DFT results

1. sodium cyanamide (No. 12): r2SCAN lowest optical phonon at the zone centre (negative if imaginary) 135.0 cm⁻¹, mean electronic relative permittivity 2.636, long-wavelength refractive index (mean over directions) 1.624
2. ZnSc2SSe3 (No. 1): r2SCAN electron effective mass 1.23 m_e
3. ordered Sn0.5Ge0.5Se2 (No. 82): PBEsol lowest optical phonon at the zone centre (negative if imaginary) 39.89 cm⁻¹, mean lattice thermal conductivity at 300 K 0.919 W/(m K), lattice thermal conductivity across the c axis at 300 K 0.755 W/(m K), mean lattice thermal conductivity at 300 K with a single isotope of each element 0.928 W/(m K)
4. Hg2SbI2 (No. 2): r²SCAN+D3(BJ) hole mass (harmonic mean over directions) 0.668 m_e
5. Sr3CuAg2As3 (No. 155), (10-10) biaxial strain, ε = -1%: HSE12s density of states within about 0.2 eV of the Fermi level 0.051 states/eV per atom, energy relative to the unstrained cell 1.743 meV/atom, mean in-plane stress, positive in tension -1.159 GPa
6. V4SiSnC2 (P-6m2): PET-MAD-S 1.6 (machine-learned potential) bulk modulus 172 GPa
7. K2GaBC2 (No. 12): r2SCAN density of states within about 0.4 eV of the Fermi level 0.133 states/eV per atom, highest zone-centre vibration of the computed cell 963.5 cm⁻¹, energy of mixing from KBC and KGaC in the P63/mmc structure 114.6 meV/atom
8. ordered Sn0.5Ge0.5P0.25As0.75 (No. 5): HSE06 formation energy 0.2 eV/atom
9. beryllia (No. 176): PET-OMAD-S (machine-learned potential) elastic constant C44 96.10 GPa, Poisson's ratio (Hill average) 0.263, longitudinal speed of sound in a polycrystal 10.79 km/s, transverse speed of sound in a polycrystal 6.114 km/s, elastic Debye temperature 1006 K [measured: BeO (P63mc): Poisson's ratio = 0.26 (ceramic, 99.5% BeO), longitudinal speed of sound = 12.16 km/s (298 K); BeO (ZnO structure, P63mc): transverse speed of sound = 7.35 km/s (polycrystal); BeO (hexagonal, P63mc): Debye temperature = 1260 K]
10. La2PtAl3 (No. 166): PBEsol lowest optical phonon at the zone centre (negative if imaginary) 82.25 cm⁻¹
11. ZrCrAu8 (No. 83): PBEsol magnetic moment 0.3 μB/atom
12. chromium monogermanide (No. 198), under biaxial strain of +1.5% in the (001) plane, other dimensions fixed: rev-vdW-DF2+SOC magnetic moment 0.5 μB/atom
13. AlBN2 (No. 115), (001) biaxial strain, ε = +1%: rSCAN energy relative to the unstrained cell 2.433 meV/atom, mean in-plane stress, positive in tension 5.225 GPa
14. ordered In0.5Al0.5Cl3 (No. 5): r²SCAN+D3(BJ) lowest optical phonon at the zone centre (negative if imaginary) 84.12 cm⁻¹
15. half-Heusler ZrNiGe: HSE06 bulk modulus 152 GPa
16. Co2PtNi (No. 139), (100) biaxial strain, ε = -2%: EAM (force field) energy relative to the unstrained cell 5.002 meV/atom, mean in-plane stress, positive in tension -3.620 GPa